* non-crystalline Si3N4 with 4.3 surface NH2 and 4.3 surface NH per square nanometer, reaction [C2H3O2]* + Hf(OtBu)4 → OtBu* + [C2H3O2]Hf(OtBu)3 (Hf(OtBu)4 = tetrakis(tert-butoxo)hafnium) at a full inhibitor layer of acetic acid (bound by AcOH + NH2* → C2H3O2* + NH3; 4.3 per nm²), less one molecule per cell,, A = 1.16 nm² per cell: ωB97M-V//r2SCAN+rVV10 (remark: not checked against measurements; an unconfirmed saddle; its edge-sharing tetrahedra may be unusually reactive; one patch of a glass that a learned potential made; the slab has a lower form) saddle-point energy relative to the isolated reactants 1.65 eV
* amorphous Al2O3 with 7.2 OH/nm², reaction [C11H19O2]* + Mo(CO)6 → [C11H19O2]Mo(CO)5* + CO at a full inhibitor layer of 2,2,6,6-tetramethyl-3,5-heptanedione (enol) (bound by Hthd + OH* → C11H19O2* + H2O; 1.8 per nm²), A = 1.11 nm² per cell: optB88-vdW//r2SCAN+rVV10 (remark: not checked against measurements; one patch of a glass that a learned potential made; the slab has a lower form) saddle-point energy relative to the isolated reactants 1.34 eV, surface reaction barrier starting from the adsorbed state 1.88 eV, reaction energy with the products still adsorbed, referenced to the separated reactants 0.72 eV, reaction energy including product desorption, relative to the separated reactants 0.99 eV
* amorphous SiO2 with 4.1 OH/nm², reaction O-H* + MoOCl4 → O-MoOCl3* + HCl at a full inhibitor layer of trimethoxy(propyl)silane (bound by Si(nPr)(OMe)3 + H* → SiC5H13O2* + CH4O; 2.8 per nm²), A = 1.45 nm² per cell: rev-vdW-DF2//r2SCAN+rVV10 (remark: not checked against measurements; one patch of a glass that a learned potential made; the slab has a lower form) saddle-point energy relative to the isolated reactants 2.58 eV, surface reaction barrier starting from the adsorbed state 3.06 eV, ΔETS, inhibited minus uninhibited surface, each at its best site 2.87 eV, reaction energy with the products still adsorbed, referenced to the separated reactants 2.22 eV, reaction energy including product desorption, relative to the separated reactants 1.40 eV
* bare W(110), reaction HfCp(NMe2)3 → C11H22HfN3* + H* (by C-H scission; HfCp(NMe2)3 = (cyclopentadienyl)tris(dimethylamido)hafnium) at a full inhibitor layer of (dimethylamino)trimethylsilane (bound by SiMe3(NMe2) → SiC5H14N* + ½ H2; 2.0 per nm²), less one molecule per cell,, 1.48 nm² cell: optB88-vdW//r2SCAN+rVV10 (remark: not checked against measurements; an unconfirmed saddle) saddle-point energy relative to the isolated reactants -0.96 eV, surface reaction barrier starting from the adsorbed state 0.93 eV, ΔETS, inhibited minus uninhibited surface, each at its best site 1.56 eV